Simulation summary

CaMg5Sc4 (P4/mmm), neutral magnesium monovacancy (site 2 of 3), 40-atom cell | DFT-LDA | electronic density of states near the Fermi level (within about 0.4 eV): 1.101 states/eV per atom
Ca2PdZn7 (C222), strontium-for-calcium substitution, 1 in 6 | r²SCAN+SOC (remark: doubtful) | electronic density of states near the Fermi level (within about 0.4 eV): 0.376 states/eV per atom
Rb5Cl4I (I4/mmm) | SG4 | theoretical Eg (direct): 4.161 eV
Ni7Al (I4/mmm) | EAM (force field) (remark: without LO-TO splitting) | maximum zone-center phonon frequency (no LO-TO splitting): 362 cm⁻¹
Mg2Cd3HgTe6 (P-4m2), beryllium-for-magnesium substitution, 1 in 8 | r2SCAN meta-GGA | theoretical largest eigenvalue gap in the neighborhood of the Fermi level: 1.192 eV | theoretical electronic gap between occupied and empty levels: 1.192 eV
RbNbCl6 (R-3) | DFT-LDA (remark: doubtful: it includes the strain energy of another functional's geometry) | formation energy: -1.61 eV per atom
WMoRu4Ir2 (Amm2), neutral ruthenium monovacancy (site 2 of 3), 32-atom cell, from the pure elements | r2SCAN meta-GGA | E_f: 2.79 eV
KNaAuAsO4 (I-4) | DFT (PBEsol) (remark: doubtful: the gap is so narrow that the bands may be inverted) | reciprocal of the direction-averaged inverse hole effective mass: 2.722 m₀